## C15 HfZn2 in No. 227, neutral B interstitial (B_i), 24-atom host supercell, Zn-rich regime
r2SCAN results
ΔE_f: 1.38 eV

## rhombohedral ordered SnS1.75Te0.25 in No. 160, neutral Sn self-interstitial (Sn_i), supercell size: 24 atoms, reference: pure elements
PBEsol results
remark: doubtful
ΔE_f: -0.10 eV

## orthorhombic TiSi in No. 65, neutral Si antisite on the Ti site (Si_Ti), 32-atom host supercell, Ti-rich regime
LDA results
remark: doubtful: it includes the strain energy of another functional's geometry
ΔE_f: 2.54 eV

## LiNbO2 in P63/mmc, neutral O vacancy, 32-atom cell, from the pure elements
PBEsol results
ΔE_f: 5.87 eV

## δ-MoN in No. 186, neutral N self-interstitial (N_i), 32-atom host supercell, Mo-rich regime
PBE results
ΔE_f: 7.79 eV

## IrCo2NiAl4 in Pmm2, neutral Co-on-Ni antisite, 32-atom cell, from the pure elements
BLYP results
remark: doubtful: it includes the strain energy of another functional's geometry
ΔE_f: 0.05 eV

## tetragonal Sr2AsF in No. 123, neutral vacancy on the As sublattice (V_As), biaxial ε_∥ = -3%, (001) plane in the ordered lattice's basis, cell size 32 atoms, μ_i at pure-element values
PBEsol results
ΔE_f: 3.78 eV

## tetragonal HfH2, neutral N interstitial (N_i), 24-atom host supercell, H-rich regime
PBEsol results
ΔE_f: -0.02 eV

## HfZrC2 in P4/mmm, neutral C vacancy (next to 4 Hf and 2 Zr), 32-atom cell, from the pure elements
PBE results
ΔE_f: 1.28 eV

## ZnHgSTe in P3m1, neutral Te vacancy, 36-atom cell, from the pure elements
PBE results
ΔE_f: 1.49 eV

## tetragonal GeS2 in No. 122, neutral vacancy on the S sublattice (V_S), 24-atom host supercell, Ge-rich regime
RPBE results
remark: doubtful: it includes the strain energy of another functional's geometry
ΔE_f: 0.67 eV

## monoclinic ordered Hf0.5Ti0.5O2 in No. 11, neutral vacancy on the Hf sublattice (V_Hf), supercell size: 24 atoms, reference: pure elements
r2SCAN results
ΔE_f: 16.86 eV